Calculated properties

Calculations on Zr on Hf's site next to interstitial H in HfO2 (Pca21) (charge +1, C1 symmetry, local vibrational mode: the 2nd highest of 3, a bend or wag of H across its bond to O) with DFT-r2SCAN yield a harmonic isotopic shift on replacing ¹⁶O with ¹⁸O at a site 0.97 Å from the defect's H of -2.7 cm^-1.

Calculations on a F–W defect pair (FO–WIn) in monoclinic IGZO (InGaZnO<sub>4</sub>) (P2/m) (ordered cation arrangement, In site coordinated by 6 O (mean bond 2.19 Å), O site coordinated by 1 Ga + 3 In (mean bond 2.15 Å), magnetization 1 μB in the +3 charge state and 2 μB in the +2 charge state) with DD-r2SCAN (remark: the pair isn't bound at some charges; such values missed their lab check) yield a lattice relaxation energy in charge state +3, starting from the relaxed structure of charge state +2 of 1.14 eV, a Huang–Rhys factor in charge state +3, starting from the geometry of charge state +2 of 42, an energy of the effective phonon mode at charge +3, 1D configuration coordinate for the +3/+2 transition of 23 meV, a lattice relaxation energy in charge state +2, starting from the relaxed structure of charge state +3 of 1.17 eV, a Huang–Rhys factor in charge state +2, starting from the geometry of charge state +3 of 43 and an energy of the effective phonon mode at charge +2, 1D configuration coordinate for the +3/+2 transition of 23 meV.

With PBEsol on HSE06 geometries, we obtain for interstitial Cu (Cu<sub>i</sub>) in silicon (Si) (0 charge state, S = 1/2, nearly tetrahedral (Td) symmetry) (remark: probably depends on the cell's size) a combined contribution of all copper atoms to the net spin magnetisation of 0.09 electrons and a combined contribution of all silicon atoms to the net spin magnetisation of 0.91 electrons.

Calculations on the gas-phase ligand exchange B(CH3)3 + GeH4 → BH(CH3)2 + GeH3CH3 with r2SCAN-D4//ωB97X-D3(BJ) (remark: not checked against measurements) yield an enthalpy of the singlet transition state relative to the separated reactants at 298 K of 132.6 kJ/mol.

With ωB97M-V/SMD//B3LYP-D4, we obtain for In–N bond breaking in InF<sub>2</sub>(H<sub>2</sub>O)-NHIn(OH)<sub>2</sub>(H<sub>2</sub>O) (InN model cluster) by H<sub>2</sub>O<sub>2</sub>(aq) with its O–O bond retained (microsolvated by 3 extra waters, 1 mol/L etchant, metal binds the entering ligand first) (remark: this method missed its lab check; the change with temperature is unreliable; the metal has fewer neighbors than in many solids, so may react far more easily than its film; the metal may hold too few waters; ωB97M-V's barriers on metals are below measured ones; forms with a further bridge, which can be much lower, were left out) a Gibbs energy of activation at 80 °C taken as the largest increase from the reactants or any preceding minimum of 71.4 kJ/mol and a log10(k<sub>Eyring</sub>/s⁻¹) per bond at 80 °C with 1 mol/L etchant of 2.3.

With rev-vdW-DF2, we obtain for solid Fe(C10H14O2)(CO)3 (C10H14O2 has SMILES CC(=O)OC1=CC(C)(C)CC=C1) (crystalline molecular solid, P-1 symmetry, primitive-cell Z = 2) a mean distance between bonded iron and carbon atoms of 1.950 angstrom, a minimum intermolecular O–C distance of 2.99 angstrom, a minimum intermolecular C–H distance of 2.69 angstrom, a minimum intermolecular O–H distance of 2.44 angstrom and a minimum intermolecular Fe–C distance of 4.23 angstrom.

With DFT-PBEsol, we obtain for H migration along the Σ5 (310)[001] symmetric tilt grain boundary in fcc Ir (remark: the same calculation in r2SCAN missed its lab check) an energy of substitutional H relative to the lowest-energy H configuration there of 1.21 eV and an energy of H in the interstitial position above its ground-state configuration there of 0.00 eV.

Calculations on Li-site Ca (CaLi) in rhombohedral lithium niobate (R3c) (using elemental reference phases for the atomic chemical potentials) with r2SCAN with HSE06 band edges (remark: not checked against measurements) yield a formation energy with the Fermi level at midgap of -2.54 eV and a favored charge state for the Fermi level at the gap center of 1 e.

Calculations on an O atom (bonded to 4 Zn; 2.94 Å from the defect) at an O vacancy holding one H (charge +1; as H on metal; the missing O was bonded to 5 Zn; nearest metals Zn at 1.9 Å, Zn at 2.3 Å, Zn at 2.3 Å, Zn at 2.4 Å and Zn at 2.7 Å) in amorphous gallium zinc oxide with an atomic Ga:Zn ratio of 1:5 with DFT-r2SCAN (remark: such values missed their lab check; a learned potential made the glass) yield a ¹⁷O QCC (C_Q) of -0.60 MHz and an EFG asymmetry parameter η of 0.17.

With DFT-r2SCAN, we obtain for TaN (P-62m) (ε-phase structure, in tension along [0001], other stresses relaxed) a true stress σ at a tensile strain of 15% of 57.5 GPa and a true stress σ at a tensile strain of 17.5% of 62.7 GPa.

Calculations on Al on C's site next to interstitial H in C (Fd-3m) (net spin 1 μB at charge -1 and 0 μB at charge -2) with DD-r2SCAN (remark: the pair isn't bound at some charges; such values missed their lab check) yield a lattice relaxation energy in charge state -1, starting from the relaxed structure of charge state -2 of 0.20 eV, a Huang–Rhys factor in charge state -1, starting from the geometry of charge state -2 of 2.5, an energy of the effective phonon mode at charge -1, 1D configuration coordinate for the -1/-2 transition of 82 meV, a lattice relaxation energy in charge state -2, starting from the relaxed structure of charge state -1 of 0.24 eV, a Huang–Rhys factor in charge state -2, starting from the geometry of charge state -1 of 2.9 and an energy of the effective phonon mode at charge -2, 1D configuration coordinate for the -1/-2 transition of 84 meV.

With r2SCAN on HSE06 geometries, we obtain for Pt on Al's site in wurtzite AlN (P63mc) (charge +1, spin 1, about C3v symmetry, nucleus: Al with 4 N at 1.87 to 1.89 Å, 3.18 Å from the atom with the most spin, mean of 6 alike) an aluminum-27 nuclear quadrupole coupling eQV_zz/h of -2.53 MHz and an atomic spin population (Voronoi partitioning) of 0.013 electrons.

Calculations on SiH<sub>3</sub>F* → SiH<sub>2</sub>F* + H* on the Ni/Si-terminated NiSi(010) surface (lattice parameters b < a < c) with harmonic transition-state theory on rev-vdW-DF2 (remark: this method missed its lab check on barriers; the barrier may be too low, as DFT didn't follow the whole path) yield a log10 of the forward rate coefficient in s⁻¹ at 200 °C of 12.1, a log10 of the forward rate coefficient in s⁻¹ at 300 °C of 12.3, a log10 of the forward rate coefficient in s⁻¹ at 400 °C of 12.4 and a log₁₀ of the surface reaction probability per collision from the gas phase at 300 °C of 0.0.

With rev-vdW-DF2 on r2SCAN+rVV10 geometries, we obtain for one H2 molecule in non-crystalline Y<sub>2</sub>O<sub>3</sub> (most stable site in a single supercell, center 2.28 Å from the nearest unperturbed host atom, shortest guest–host distance d(H–O) = 2.05 Å) (remark: not checked against measurements; a learned potential made the glass; for the intact gas, which may also react with the glass) an energy of solution from the gas phase (negative if energetically favourable) of 0.14 eV.

Calculations on a Ge–Ge defect pair (GeZr–GeZr) in baddeleyite (zirconia) (charge +1, spin 1/2, about Ci symmetry, nucleus: Zr with 7 O at 2.03 to 2.44 Å, 3.92 Å from the atom with the most spin, mean of 2 alike) with r2SCAN on HSE06 geometries (remark: the isotropic part lacks core polarization; in a test radical the isotropic part was over 25% off the all-electron value) yield a ⁹¹Zr anisotropic hyperfine coupling constant b (A∥ = a + 2b) of -0.38 MHz.

With optB88-vdW//rev-vdW-DF2, we obtain for RhCl(PF₃)₂ on Al-precovered Rh(211) (5.6 Al/nm²) (1.78 nm² cell) (remark: the same calculation in rev-vdW-DF2 missed its lab check on clean surfaces; an adsorbed state may be short-lived; it may split as it lands) a ΔE<sub>ads</sub> (negative for stable adsorption) of -3.91 eV.